cubic ZnIrYLa in F-43m, No. 216, Ba<sub>La</sub> center, 1 in 8
functional: PBEsol
density of electronic states g(E) within roughly 0.4 eV on either side of the Fermi level: 0.597 states/eV per atom

tetragonal Ag<sub>2</sub>La<sub>4</sub>O in I4/mmm, No. 139, neutral V<sub>La</sub> center (next to 1 Ag and 1 O), 35-atom cell, from the pure elements
functional: r2SCAN
defect formation enthalpy ΔH<sub>f</sub>: 1.86 eV

monoclinic HfSc<sub>2</sub>Ca<sub>3</sub>As<sub>6</sub> in C2/m, No. 12
functional: optPBE-vdW
remark: doubtful: it includes the strain energy of another functional's geometry
formation enthalpy: -1.20 eV/atom

monoclinic ZrCu<sub>2</sub>Te<sub>3</sub> in C2/m, No. 12, Bi<sub>Te</sub> center (next to 2 Cu and 2 Zr), 1 in 12
functional: HSE06
remark: doubtful: it includes the strain energy of another functional's geometry
substitution energy E<sub>sub</sub>: 2.02 eV